When orthorhombic YbNi (Pnma) is calculated with r2SCAN meta-GGA, the volume is 19.7 Å³ per atom. When TlNiUTe3 (Cmcm) is calculated with r2SCAN+rVV10, the volume is 29.9 Å³ per atom. When rhombohedral Tl4Y3ScS8 (R-3m) is calculated with r2SCAN+rVV10, the volume is 25.0 Å³ per atom. When cubic ZrTaNb2 (Fm-3m) is calculated with r2SCAN meta-GGA, the volume is 19.0 Å³ per atom. When orthorhombic lanthanum tungsten nitride (LaWN3) (Ama2) is calculated with r2SCAN meta-GGA, the volume is 16.6 Å³ per atom. When orthorhombic LaNiZn2 (Cmcm) is calculated with r2SCAN meta-GGA, the volume is 18.4 Å³ per atom. When CaPd4As3 (P4/mmm) is calculated with r2SCAN meta-GGA, the volume is 18.1 Å³ per atom. When hexagonal ScTiSi (P-62m) is calculated with r2SCAN meta-GGA, the volume is 18.0 Å³ per atom. We ran r2SCAN meta-GGA on orthorhombic Ta6Mo5Sb (Immm) and found that its volume is 17.1 Å³ per atom. When orthorhombic Y6Rh5Cu (Cmmm) is calculated with r2SCAN meta-GGA, the volume is 20.1 Å³ per atom. When rhombohedral ZnPtO3 (R-3) is calculated with r2SCAN meta-GGA, the volume is 10.8 Å³ per atom. We ran r2SCAN meta-GGA on monoclinic LaYIrGe2 (C2/m) and found that its volume is 23.1 Å³ per atom.